Simulation summary

GW (G₀W₀@PBE) gives zinc-blende GaP (#216) a calculated band gap of 2.25 eV. As measured, GaP (F-43m) has a band gap of 2.25 eV (zincblende, indirect).